r²SCAN gives BaMg$_{2}$F$_{8}$ (C2/m, monoclinic) an electron effective mass m$_{n}$* (density of states) of 17 m₀, an effective DOS N$_{c}$ (T = 300 K) of 1.8e+21 per cm³, a m$_{h}$* of 5.0 m₀, a density of states effective mass of holes of 7.8 m₀, an effective density of states for holes at T = 300 K of 5.5e+20 per cm³ and a splitting of the top two valence bands of 0.25 eV.

r2SCAN+rVV10 predicts that C$_{8}$H$_{8}$Ag$_{2}$CoN$_{6}$O$_{11}$ (P$\bar{1}$, triclinic) has an electron effective mass m$_{n}$* (density of states) of 15 m₀, an effective DOS N$_{c}$ (T = 300 K) of 1.5e+21 per cm³, an energy of the next same-spin conduction band above the lowest conduction band of 0.23 eV, a density of states effective mass of holes of 25 m₀, an effective density of states for holes at T = 300 K of 3.1e+21 per cm³ and an energy separation to the next valence band of the same spin of 0.02 eV.

r²SCAN predicts that KPF6 (Fm-3m) has an electron effective mass m$_{n}$* (density of states) of 0.68 m₀, an effective DOS N$_{c}$ (T = 300 K) of 1.4e+19 per cm³, an energy separation between the two lowest conduction bands of 3.34 eV, a m$_{h}$* of 39 m₀ and a splitting of the top two valence bands of 0.00 eV.

r2SCAN+rVV10 gives C20H13Br2P (P-1) an electron effective mass m$_{n}$* (density of states) of 3.1 m₀, an effective DOS N$_{c}$ (T = 300 K) of 1.4e+20 per cm³, an energy separation between the two lowest conduction bands of 0.12 eV, a m$_{h}$* of 10 m₀, a density of states effective mass of holes of 7.3 m₀ and an effective density of states for holes at T = 300 K of 4.9e+20 per cm³.

r²SCAN gives Rb$_{2}$AmO$_{4}$ (I4/mmm, tetragonal) an electron effective mass m$_{n}$* (density of states) of 9.1 m₀, an effective DOS N$_{c}$ (T = 300 K) of 6.9e+20 per cm³, an energy of the next same-spin conduction band above the lowest conduction band of 0.19 eV, a m$_{h}$* of 4.6 m₀, a density of states effective mass of holes of 6.2 m₀ and an effective density of states for holes at T = 300 K of 3.9e+20 per cm³.

r2SCAN+U gives spodiosite-type Ca$_{2}$CrO$_{4}$Cl an electron effective mass m$_{n}$* (density of states) of 2.4 m₀, an effective DOS N$_{c}$ (T = 300 K) of 9.3e+19 per cm³, an energy of the next same-spin conduction band above the lowest conduction band of 0.02 eV, a separation between E$_{c}$↑ and E$_{c}$↓ of 0.88 eV, a m$_{h}$* of 22 m₀ and a density of states effective mass of holes of 11 m₀.

r²SCAN gives CaLa$_{2}$HfO$_{6}$ (P2$_{1}$/c, monoclinic) an electron effective mass m$_{n}$* (density of states) of 3.0 m₀, an effective DOS N$_{c}$ (T = 300 K) of 1.3e+20 per cm³, an energy separation between the two lowest conduction bands of 0.13 eV, a m$_{h}$* of 4.0 m₀, a density of states effective mass of holes of 9.7 m₀ and an effective density of states for holes at T = 300 K of 7.6e+20 per cm³.

r2SCAN+rVV10 predicts that Tl$_{2}$GeCl$_{2}$F$_{4}$ (C2/m, monoclinic) has an electron effective mass m$_{n}$* (density of states) of 1.0 m₀, an effective DOS N$_{c}$ (T = 300 K) of 2.5e+19 per cm³, an energy separation between the two lowest conduction bands of 1.03 eV, a m$_{h}$* of 1.5 m₀, a density of states effective mass of holes of 3.6 m₀ and an effective density of states for holes at T = 300 K of 1.7e+20 per cm³.